Computed values

1. SiGeS4 (space group P1): DFT (r2SCAN) mean electron mass 1.36 electron masses
2. KAg$_3$ZrSe$_2$S$_2$ (space group No. 35), biaxial ε$_∥$ = +2%, (001) plane: GLLB-SC mean electron mass 0.31 electron masses
3. Rb$_3$RhH$_6$ (space group No. 225), under 6 GPa pressure: hybrid DFT (HSE06) mean electron mass 0.55 electron masses
4. TlSiP (space group No. 160): hybrid DFT (HSE06) mean electron mass 0.05 electron masses
5. RaPtCl$_6$ (space group No. 166): hybrid DFT (HSE06) (remark: doubtful) mean electron mass 0.60 electron masses
6. Ba$_2$Pd$_2$TeSeO$_{12}$ (space group No. 5), at the lattice parameters of Ca$_2$Pd$_2$TeSeO$_{12}$: DFT (r2SCAN) mean electron mass 1.50 electron masses
7. changchengite (IrBiS), -3.6% uniaxial deformation along [001]: DFT (PBEsol) mean electron mass 0.39 electron masses
8. Sc$_3$Al$_3$WO$_{12}$ (space group No. 146): DFT (PBEsol) (remark: doubtful) mean electron mass 4.48 electron masses